At the r2SCAN+U level, Ni₄MgO₈ in R3̄m shows a phonon mean free path at 50% cumulative lattice thermal conductivity at 300 K (BTE, r2SCAN+U) of 76.6 nm and a 4-phonon to total scattering rate ratio τ_4ph⁻¹/τ_tot⁻¹ for heat-carrying modes (phonon BTE, r2SCAN+U, 300 K) of 2.8 %.
According to r2SCAN+U, manganese(III) fluoride in C2/c has a phonon mean free path at 50% cumulative lattice thermal conductivity at 300 K (BTE, r2SCAN+U) of 9.3 nm and a 4-phonon to total scattering rate ratio τ_4ph⁻¹/τ_tot⁻¹ for heat-carrying modes (phonon BTE, r2SCAN+U, 300 K) of 10.8 %.